First-principles data

Compound  Theory  Dissociation barrier of O₂ [eV]  Dissociative adsorption energy of O₂ [eV]  Electron work function prior to the arrival of O₂ [eV]
O2 on Pt(111) at +2% strain, with oxygen at 1/4 ML  BEEF-vdW (VASP)  0.12  -1.19  6.08
O2 on a monolayer of Mo on W(110), with oxygen at 1/4 ML  BEEF-vdW (VASP)  0.00  -7.02  4.99
O₂ on clean Co(0001)  BEEF-vdW (VASP, free layers: 2, k points: 12, layers: 4)  0.00  -4.53  5.07
O₂ on clean Nb(110)  the mean of r²SCAN and BEEF-vdW  0.00  -9.69  4.64
O₂ on a Pd monolayer on Ru(0001) with 1/4 ML of preadsorbed O  r²SCAN (VASP)  0.66  -0.24  5.95
O₂ on 1 ML Pd/Os(0001) (clean surface)  HSE06 (our DFT code, layers: 4, spin orbit: False)  1.41  -0.17  4.96
O₂/Ir(111) (θO = 1/2 ML)  the mean of r²SCAN and BEEF-vdW  0.48  -1.17  6.22
O₂/Rh(111) (θO = 1/2 ML)  BEEF-vdW (VASP, free layers: 2, k points: 12, layers: 4)  0.45  -1.33  6.57